Computed values

Formula & Case & Functional & Remark & Result \\
\hline
carbon substituted for silicon near the interface of Al$_2$O$_3$ with the (0001) face of 4H-SiC & Al$_2$O$_3$ on Si-face 4H-SiC(0001), interface 1, 3.4 Å deep in the 4H-SiC, site with 4 C neighbours & TASK & one site in one model; the same calculation in HSE06 missed its lab check & effective correlation energy U (charge 0) 3.90 eV; effective correlation energy U (charge -1) -0.49 eV \\
H_i point defect near the interface of a-Al$_2$O$_3$ on a-Si$_3$N$_4$ & 2.3 Å inside a-Si$_3$N$_4$ from interface 2, coordinated by 1 N (q = +1) or by 1 Al and 1 Si (q = -1) & DFT-HSE06 & one site in one model; the H stays a proton, with its electrons on the stack's own atoms; its depth differs with its charge; this method missed its lab check & effective correlation energy U (charge 0) -3.53 eV \\
a Ga vacancy near the interface of HfO2 on GaN(0001) & 6.1 Å into the GaN from interface 1, the Ga face, (0001), of GaN against HfO2, at a site bonded to 4 N & TASK & one site in one model; the defect moves or rebonds away from this site; a broken-symmetry spin state; the same calculation in HSE06 missed its lab check & effective correlation energy U (charge +2) -0.38 eV; effective correlation energy U (charge +1) -0.13 eV \\
near-interface oxygen interstitial in a-Al$_2$O$_3$/bixbyite-In$_2$O$_3$(001) & 0.0 Å into the amorphous Al2O3 from interface 2, bonded to 2 Al + 1 O at charge +2, bonded to 4 In at charge -2 & TASK & one site in one model; the defect moves or rebonds away from this site; its depth differs with its charge; the same calculation in HSE06 missed its lab check & effective correlation energy U (charge -1) -0.92 eV \\
Ga on Hf's site near the interface of amorphous HfO2 on amorphous InGa3Zn2O8 & 1.9 Å into the amorphous HfO2 from interface 1, at a site bonded to 6 O & TASK & one site in one model; involves a charge at which the stack's own anions bond to each other; not converged with the cell's size; the same calculation in HSE06 missed its lab check & effective correlation energy U (charge 0) -0.24 eV \\
O_i near the interfaces of HfO$_2$ with a SiO$_2$ interlayer on Si(110) & interface 1: SiO$_2$/top Si(110) face, depth into amorphous SiO$_2$: 0.7 Å, bonded neighbors: 2 Si (charge 0), 2 Si (charge -2) & DFT-HSE06 & one site in one model; its rebonding leaves an atom further out short of a bond; the defect moves or rebonds away from this site; its depth differs with its charge; this method missed its lab check & effective correlation energy U (charge -1) -2.96 eV \\
interstitial hydrogen close to the interface between Al$_2$SiO$_5$ and GaN(0001) & depth 2.8 Å in amorphous Al$_2$SiO$_5$ from interface 2 (N-polar (000$\bar{1}$) GaN/a-Al$_2$SiO$_5$), q = +1: bonded to 1 O, q = -1: bonded to 1 Al & DFT-HSE06 & one site in one model; its depth differs with its charge; this method missed its lab check & effective correlation energy U (charge 0) -3.98 eV \\
substitutional S on the O site near the interface of amorphous HfO$_2$ on monolayer MoS$_2$ & 6.0 Å deep in the a-HfO$_2$ layer measured from interface 1, bonded to 3 Hf & HISS & one site in one model; the same calculation in HSE06 missed its lab check & effective correlation energy U (charge +1) -1.24 eV \\
near-interface P_In in an Al$_2$O$_3$/InP(001) stack with an In-terminated InP surface & 0.9 Å deep in InP, measured from interface 1 (upper cation-terminated (001) face of InP against Al$_2$O$_3$), 2 O + 2 P neighbours & DFT-r2SCAN & one site in one model; includes a wider rearrangement of the stack; not converged with the cell's size; a charge may be bound only by the small cell; the same calculation in HSE06 missed its lab check & effective correlation energy U (charge 0) 0.89 eV \\
O-vacancy defect near the Hf$_{0.5}$Zr$_{0.5}$O$_2$(100) (orthorhombic)/Al$_2$O$_3$ (amorphous) interface & 2.9 Å deep in the a-Al$_2$O$_3$ layer measured from interface 2, bonded to 3 Al & DFT-HSE06 & one site in one model; a lower structure may be missing; this method missed its lab check & effective correlation energy U (charge +1) -1.72 eV \\
Ga vacancy near the pseudomorphic Al$_{0.5}$Ga$_{0.5}$N/GaN(0001) interface & 4.2 Å into GaN from interface 2, N-polarity (000$\bar{1}$) face of GaN touching Al$_{0.5}$Ga$_{0.5}$N, 4 bonds to N & DFT-r2SCAN & one site in one model; a broken-symmetry spin state; the same calculation in HSE06 missed its lab check & effective correlation energy U (charge 0) 0.88 eV \\
near-interface Si vacancy in Si$_4$O$_5$N$_2$/Si(001) & depth 0.6 Å in Si (interface 2), 2 O + 2 Si coordination & DFT-HSE06 & one site in one model; a nearby site is lower; a lower state of another sort isn't counted; the defect moves or rebonds away from this site; includes a wider rearrangement of the stack; its rebonding leaves an atom further out short of a bond; this method missed its lab check & effective correlation energy U (charge -1) -0.11 eV \\